{"formula": "Bi₃O₇V", "sg": "P1̄", "xc": "a fit to the RPA's screening (on r2SCAN's bands)", "screening wavenumber [Å⁻¹]": 1.30}
{"formula": "spinel Sn3N4", "sg": "Fd-3m", "xc": "a fit to the RPA's screening (on r2SCAN's bands)", "screening wavenumber [Å⁻¹]": 1.39}
{"formula": "HfO₈Sr₆", "sg": "Fm3̄m", "xc": "a fit to the RPA's screening (on r2SCAN's bands)", "screening wavenumber [Å⁻¹]": 1.36}
{"formula": "CuZn2GaS4", "sg": "I-42m", "xc": "a fit to the RPA's screening (on r2SCAN's bands)", "screening wavenumber [Å⁻¹]": 1.28}
{"formula": "AlIn₂P₃", "sg": "Imm2", "xc": "a fit to the RPA's screening (on r2SCAN's bands)", "screening wavenumber [Å⁻¹]": 1.20}
{"formula": "Pb2B2O5", "sg": "P1", "xc": "a fit to the RPA's screening (on r2SCAN's bands)", "screening wavenumber [Å⁻¹]": 1.32}
{"formula": "Cu₂SiTe₄Zn", "sg": "I4̄", "xc": "a fit to the RPA's screening (on r2SCAN's bands)", "screening wavenumber [Å⁻¹]": 1.19}
{"formula": "AgCd2GaS4", "sg": "Pmn21", "xc": "a fit to the RPA's screening (on r2SCAN's bands)", "screening wavenumber [Å⁻¹]": 1.24}